Calculated properties

[LC-ωPBE-D3(BJ)/SMD//B3LYP-D4] the aqueous reaction HF + Sn(OH)2(CH3)(OSn(OH)2(CH3)) → SnF(OH)2(CH3) + Sn(OH)3(CH3), undissociated molecules at 1 mol/L in pure water, no explicit solvent (remark: checked against only a few measurements; the continuum hydrates HF too weakly): G(products) − G(reactants) at 25 °C = -49.8 kJ/mol
[DLPNO-CCSD(T)/CBS//B3LYP-D4 plus ωB97M-V/SMD solvation] reaction HCl + [In(OH)3(NH2)]⁻ → NH3 + [InCl(OH)3]⁻ in aqueous solution, 1 mol dm⁻³ in pure water, undissociated forms, no explicit solvent (remark: checked against only a few measurements): G(products) − G(reactants) at 25 °C = -142.6 kJ/mol
[PBE0-D3(BJ)/SMD//B3LYP-D4] H2O + GeH2(OH)(GeH3) → GeH4 + GeH2(OH)2 (in water), 1 mol dm⁻³ in pure water, undissociated forms, no explicit solvent (remark: checked against only a few measurements): G(products) − G(reactants) at 25 °C = -7.9 kJ/mol
[LC-ωPBE-D3(BJ)/SMD//B3LYP-D4] Br2 + Si(OH)(SiH3)3 → SiBr(OH)(SiH3)2 + SiH3Br (in water), 1 mol dm⁻³ in pure water, undissociated forms, no explicit solvent (remark: checked against only a few measurements): G(products) − G(reactants) at 25 °C = -290.4 kJ/mol
[LC-ωPBE-D3(BJ)/SMD//B3LYP-D4] the aqueous reaction CH3C(O)OOH + H14Si9 (SMILES [SiH2]1[SiH]2[SiH2][SiH]3[SiH2][SiH]1[SiH2][SiH]3[SiH2]2) → CH3COOH + H14OSi9 (SMILES O1[SiH2][SiH]2[SiH2][SiH]3[SiH2][SiH]1[SiH]([SiH2]2)[SiH2]3), undissociated molecules at 1 mol/L in pure water, no explicit solvent (remark: checked against only a few measurements): G(products) − G(reactants) at 25 °C = -467.2 kJ/mol
[DLPNO-CCSD(T)/CBS//B3LYP-D4 plus ωB97M-V/SMD solvation] HF + Si(OH)3(NHSiF3) → SiF4 + Si(OH)3(NH2) (in water), 1 mol dm⁻³ in pure water, undissociated forms, no explicit solvent (remark: checked against only a few measurements; the continuum hydrates HF too weakly): G(products) − G(reactants) at 25 °C = -46.7 kJ/mol
[DLPNO-CCSD(T)/CBS//B3LYP-D4 plus ωB97M-V/SMD solvation] H2O + Si(OH)(GeH3)(SiH3)2 → Si(OH)2(GeH3)(SiH3) + SiH4 (in water), 1 mol dm⁻³ in pure water, undissociated forms, no explicit solvent (remark: checked against only a few measurements): G(products) − G(reactants) at 25 °C = -95.2 kJ/mol
[ωB97M-V/SMD//B3LYP-D4] H2O + SiH(OH)(SiH3)2 → SiH(OH)2(SiH3) + SiH4 (in water), 1 mol dm⁻³ in pure water, undissociated forms, no explicit solvent (remark: checked against only a few measurements): G(products) − G(reactants) at 25 °C = -110.0 kJ/mol, electronic reaction energy = -95.2 kJ/mol
[r²SCAN-D4/SMD//B3LYP-D4] HF + Si(OH)(NH2)2(OSiH3) → SiF(OH)(NH2)2 + SiH3(OH) (in water), 1 mol dm⁻³ in pure water, undissociated forms, no explicit solvent (remark: checked against only a few measurements; the continuum hydrates HF too weakly): G(products) − G(reactants) at 25 °C = -38.9 kJ/mol
[ωB97M-V/SMD//B3LYP-D4] the aqueous reaction HF + H13FSi9 (SMILES F[Si]12[SiH2][SiH]3[SiH2][SiH]([SiH2][SiH]1[SiH2]3)[SiH2]2) → H14F2Si9 (SMILES F[Si]1(F)[SiH2][SiH]2[SiH2][SiH]([SiH3])[SiH2][SiH]1[SiH2]2), undissociated molecules at 1 mol/L in pure water, no explicit solvent (remark: checked against only a few measurements; the continuum hydrates HF too weakly): G(products) − G(reactants) at 25 °C = -106.0 kJ/mol, electronic reaction energy = -135.0 kJ/mol
[LC-ωPBE-D3(BJ)/SMD//B3LYP-D4] the aqueous reaction H2O2 + Ge(OH)3(OGeH3) → Ge(OH)3(OOH) + GeH3(OH), undissociated molecules at 1 mol/L in pure water, no explicit solvent (remark: checked against only a few measurements): G(products) − G(reactants) at 25 °C = 23.1 kJ/mol
[PBE0-D3(BJ)/SMD//B3LYP-D4] HF + SiH(OH)(GeH3)2 → SiF(OH)(GeH3)2 + H2 (in water), 1 mol dm⁻³ in pure water, undissociated forms, no explicit solvent (remark: checked against only a few measurements; the continuum hydrates HF too weakly): G(products) − G(reactants) at 25 °C = -98.8 kJ/mol
[PBE0-D3(BJ)/SMD//B3LYP-D4] H2O + SiH(OH)(SiH3)(OSiH3) → Si(OH)2(SiH3)(OSiH3) + H2 (in water), 1 mol dm⁻³ in pure water, undissociated forms, no explicit solvent (remark: checked against only a few measurements): G(products) − G(reactants) at 25 °C = -83.9 kJ/mol
[DLPNO-CCSD(T)/CBS//B3LYP-D4 plus ωB97M-V/SMD solvation] the aqueous reaction Si(CH3)3(OSiF3) + H3PO4 → Si(OH)(CH3)3 + SiF3(OP(O)(OH)2), undissociated molecules at 1 mol/L in pure water, no explicit solvent (remark: checked against only a few measurements): G(products) − G(reactants) at 25 °C = 35.3 kJ/mol
[DLPNO-CCSD(T)/CBS//B3LYP-D4 plus ωB97M-V/SMD solvation] H2O + GeH(OH)(SiH3)2 → H2 + Ge(OH)2(SiH3)2 (in water), 1 mol dm⁻³ in pure water, undissociated forms, no explicit solvent (remark: checked against only a few measurements): G(products) − G(reactants) at 25 °C = -12.3 kJ/mol
[ωB97M-V/C-PCM//B3LYP-D4] reaction B(OH)2(NHBH2) + H3PO4 → BH2(NH2) + P(O)(OH)2(OB(OH)2) in water, 1 mol dm⁻³ in pure water, undissociated forms, no explicit solvent (remark: checked against only a few measurements): G(products) − G(reactants) at 25 °C = -32.9 kJ/mol
[DLPNO-CCSD(T)/CBS//B3LYP-D4 plus ωB97M-V/SMD solvation] the aqueous reaction HF + Si(OH)3(OIn(OH)2(H2O)) → Si(OH)4 + InF(OH)2(H2O), undissociated molecules at 1 mol/L in pure water, no explicit solvent (remark: checked against only a few measurements; the continuum hydrates HF too weakly): G(products) − G(reactants) at 25 °C = -26.1 kJ/mol
[PBE0-D3(BJ)/SMD//B3LYP-D4] the aqueous reaction SiF(NHSiH3)3 + NH2OH → SiF(ONH2)(NHSiH3)2 + SiH3(NH2), undissociated molecules at 1 mol/L in pure water, no explicit solvent (remark: checked against only a few measurements): G(products) − G(reactants) at 25 °C = -14.6 kJ/mol
[ωB97M-V/C-PCM//B3LYP-D4] the aqueous reaction H2O + SiH(SiH3)(OSiH3)2 → Si(OH)(SiH3)(OSiH3)2 + H2, undissociated molecules at 1 mol/L in pure water, no explicit solvent (remark: checked against only a few measurements): G(products) − G(reactants) at 25 °C = -98.9 kJ/mol
[r²SCAN-D4/SMD//B3LYP-D4] HF + Si(OH)3(CH2OH) → CH3OH + SiF(OH)3 (in water), 1 mol dm⁻³ in pure water, undissociated forms, no explicit solvent (remark: checked against only a few measurements; the continuum hydrates HF too weakly): G(products) − G(reactants) at 25 °C = -159.0 kJ/mol
[r²SCAN-D4/SMD//B3LYP-D4] HF + SiH(OSiH3)3 → SiF(OSiH3)3 + H2 (in water), 1 mol dm⁻³ in pure water, undissociated forms, no explicit solvent (remark: checked against only a few measurements; the continuum hydrates HF too weakly): G(products) − G(reactants) at 25 °C = -126.5 kJ/mol
[DLPNO-CCSD(T)/CBS//B3LYP-D4 plus ωB97M-V/SMD solvation] SiF3(CH2SiH3) + H2O → SiH3(CH3) + SiF3(OH) (in water), 1 mol dm⁻³ in pure water, undissociated forms, no explicit solvent (remark: checked against only a few measurements): G(products) − G(reactants) at 25 °C = -84.2 kJ/mol
[ωB97M-V/C-PCM//B3LYP-D4] HF + Si(OH)2(OSiH3)(CH2NH2) → SiF(OH)2(CH2NH2) + SiH3(OH) (in water), 1 mol dm⁻³ in pure water, undissociated forms, no explicit solvent (remark: checked against only a few measurements): G(products) − G(reactants) at 25 °C = -37.8 kJ/mol
[ωB97M-V/C-PCM//B3LYP-D4] NH2OH + Si(OH)(SiH3)3 → Si(OH)(ONH2)(SiH3)2 + SiH4 (in water), 1 mol dm⁻³ in pure water, undissociated forms, no explicit solvent (remark: checked against only a few measurements): G(products) − G(reactants) at 25 °C = -93.4 kJ/mol